- Zn₃Ga₂Si₃N₈ (space group Cmm2), neutral missing nitrogen atom (next to 1 Ga, 1 Si and 2 Zn), vs. pure elements, 32 atoms/cell: r²SCAN ΔEf 3.31 eV
- Cu₂AgInTiSe₄ (space group P4̄2m): M06-SX hole effective mass (harmonic mean over directions) 1.008 m₀